First-principles data

| crystal | space group | system | functional | volume [Å3/atom] |
|---|---|---|---|---|
| Ga4Cu2Fe | I4/mmm, #139 | under biaxial strain of -1% in the (100) plane | HSE06 hybrid DFT | 13.9 |
| Hf2S4Br3Cl | P1, #1 | - | HSE06+D3 | 26.0 |
| Al3Ga2InSb6 | P3m1, #156 | under biaxial strain of +2% in the (11-20) plane | r2SCAN+SOC | 31.0 |
| ordered Sc0.875Al0.125N | I4/mmm, #139 | - | r2SCAN meta-GGA | 11.1 |
| ordered Si0.5Sn0.25Ge0.25 | Cc, #9 | under uniaxial strain of -2% in the [001] direction | DFT-LDA | 22.7 |
| ordered Mg0.5Zn0.5O | P-6m2, #187 | under 3 GPa pressure | WC | 11.0 |
| ZnGaFe4 | P-1, #2 | - | HSE06 hybrid DFT | 13.1 |
| AuGeSb | P2_13, #198 | - | HISS | 21.7 |